Computed values

unsupported r-HfO2(111) film (R3, 8 cation layers), surfaces labeled by the direction of P in the as-cut film, nothing adsorbed, axes of the 5.1 × 5.1 × 5.1 Å cell
functional: r2SCAN+rVV10
remark: this method missed its lab check; the film left that phase as it relaxed, and what it became depends on the search
change from the bulk in the spacing between cation layers 1 and 2 (counted from the polarization's positive face): -1.4 %
change from the bulk in the spacing between cation layers 2 and 3 (counted from the polarization's positive face): -0.9 %
change from the bulk in the spacing between cation layers 3 and 4 (counted from the polarization's positive face): -0.9 %
change from the bulk in the spacing between cation layers 4 and 5 (counted from the polarization's positive face): -0.9 %
change from the bulk in the spacing between cation layers 5 and 6 (counted from the polarization's positive face): -0.9 %
change from the bulk in the spacing between cation layers 6 and 7 (counted from the polarization's positive face): -0.9 %

free-standing (101) slab of tetragonal (P42/nmc) ZrO2 with 8 cation layers, indexed with a = 3.6 Å, b = 3.6 Å, c = 5.2 Å, slab cell relaxed in plane, per-area values normalized to the as-cut area, no adsorbates
functional: r2SCAN+rVV10
remark: this method missed its lab check
change from the bulk in the spacing between cation layers 1 and 2 (counted from the surface, mean of both faces): 0.3 %
change from the bulk in the spacing between cation layers 2 and 3 (counted from the surface, mean of both faces): 2.4 %
change from the bulk in the spacing between cation layers 3 and 4 (counted from the surface, mean of both faces): 2.7 %
change from the bulk in the spacing between cation layers 4 and 5 (counted from the surface, mean of both faces): 2.7 %

slab model of the monoclinic Hf0.5Zr0.5O2 (111) surface (P21/c, free-standing, 5 cation layers), alternating Hf and Zr planes, 1 O per surface per 49 Å² cell replaced by 2 Cl each
functional: r2SCAN+rVV10
remark: not checked against measurements
change from the bulk in the spacing between cation layers 1 and 2 (counted from the surface, mean of both faces): 0.1 %
change from the bulk in the spacing between cation layers 2 and 3 (counted from the surface, mean of both faces): -0.1 %